Simulation summary

compound & space group & system & functional & remark & result & experiment \\
\hline
Cu1 O2 Sn1 & P4mm, #99 & - & r²SCAN+D3(BJ) & - & electronic DOS in a window of about ±0.2 eV centered on the Fermi energy 0.235 states/eV per atom; Fermi velocity averaged over the Fermi surface 5.190 10⁵ m/s & - \\
CuPt-ordered GaAlAs$_{2}$ & - & (11-20)-oriented surface, film thickness 8.1 Å & DFT-HSE06 & - & E$_{vac}$ − E$_{CBM}$ 3.82 eV & - \\
orthorhombic magnesium silicon nitride & Pna2$_{1}$, #33 & neutral nitrogen vacancy (V$_\text{N}$) (site 1 of 2), 32 atoms/cell & DFT-PBEsol & - & total spin moment per cell 1 μB; largest local magnetic moment (spin contribution) 0.063 μB & - \\
rutile WO2 & P42/mnm & (001) surface, 5.4 Å film & DFT-PBEsol & - & workfunction 3.98 eV & WO2 (P21/c): work function 4.95 eV \\
TiSi & Fm-3m & (110) surface, 5.4 Å film & DFT-PBE & - & E$_{surf}$ 1.93 J m-2 & - \\
GaAlP2 & R3m & neutral Ga-on-Al antisite, 28-atom cell, from the pure elements & DFT (LDA) & doubtful: it includes the strain energy of another functional's geometry & E$_{f}$ 0.14 eV & - \\
Al1 As1 Ga1 N1 & R3m, #160 & (11-20)-oriented surface, film thickness 3.5 Å & DFT (LDA) & doubtful: it includes the strain energy of another functional's geometry & E$_{surf}$ 0.38 J m-2 & - \\
ThCr2Si2-type BaPd$_{2}$As$_{2}$ & - & (100)-oriented surface, film thickness 6.7 Å & PET-OMAD-S (machine-learned potential) & - & E$_{surf}$ 0.72 J m-2 & - \\
CuPt-ordered InGaP$_{2}$ & R3m, #160 & (11-20)-oriented surface, film thickness 4.0 Å & DFT (LDA) & doubtful: it includes the strain energy of another functional's geometry & E$_{surf}$ 0.77 J m-2 & - \\
trirutile magnesium tantalate & - & (100)-oriented surface, film thickness 7.1 Å & HSE06@PBE & - & E$_{vac}$ − E$_{CBM}$ 4.05 eV & - \\
Ge3Sn & P3m1 & (11-20) surface, 6.2 Å film, hydrogen-capped & DFT-PBEsol & - & ionisation energy 4.94 eV & - \\
Bi1 Co1 Zr1 & F-43m, #216 & - & DFT (LDA) & - & computed E$_{gap}$ 0.99 eV & - \\
C1 Ge3 Si2 & Imm2, #44 & (100)-oriented surface, film thickness 7.2 Å & r²SCAN+D3(BJ) & - & workfunction 4.78 eV & - \\
B4 magnesium oxide & - & (11-20)-oriented surface, film thickness 6.6 Å & DFT-PBEsol & - & average distance from each atom to its closest neighbor 1.922 angstrom; z$_{max}$ − z$_{min}$ of the slab's atomic positions 4.916 angstrom; smallest interatomic separation 1.902 angstrom & - \\
HfTiN & Pmn21 & (110) surface, 8.0 Å film & DFT-PBEsol & - & electronic DOS in a window of about ±0.2 eV centered on the Fermi energy 1.040 states/eV per atom & - \\
C1 N2 Nb2 Ti1 & Imm2, #44 & (010)-oriented surface, film thickness 4.3 Å & DFT-PBE & - & workfunction 3.06 eV & - \\
wurtzite gallium nitride & P6$_{3}$mc, #186 & neutral nitrogen vacancy (V$_\text{N}$), 36-atom simulation cell, Ga-rich chemical potentials & DFT-PBEsol & - & E$_{f}$ 2.74 eV & - \\
Ag1 Cu1 Ni1 Sn1 & Pmm2, #25 & indium substituting for tin (In$_\text{Sn}$) (site 2 of 2), 25% In doping & LAK & - & electronic DOS in a window of about ±0.4 eV centered on the Fermi energy 0.413 states/eV per atom & - \\
Cs4 I12 Pb1 Sn3 & Im-3m, #229 & - & optB88-vdW & - & hole conductivity effective mass (directional harmonic mean) 0.086 m_e & - \\
TaW & Cmmm & (100) surface, 9.6 Å film & DFT-r2SCAN & - & computed E$_{gap}$ 0.00 eV & - \\
Rb4VS4 & P-43m & neutral V vacancy, 36-atom cell & DFT-r2SCAN & - & electronic DOS in a window of about ±0.4 eV centered on the Fermi energy 0.195 states/eV per atom; spin polarization around the Fermi energy -60.96 %; total spin moment per cell 0.994 μB; largest local magnetic moment (spin contribution) 0.134 μB & - \\
MoC (molybdenum monocarbide) & F-43m, #216 & (110)-oriented surface, film thickness 4.9 Å & DFT-PBE & - & electronic DOS in a window of about ±0.2 eV centered on the Fermi energy 0.378 states/eV per atom & - \\
Ti & Fm-3m & (110) surface, 5.7 Å film & DFT-r2SCAN & - & workfunction 3.28 eV & Ti (P63/mmc): work function 4.14 eV (mean of literature values, contact potential) \\
In2HfSiO7 & Cm & - & HSE06@PBE & - & computed E$_{gap}$ 4.40 eV & - \\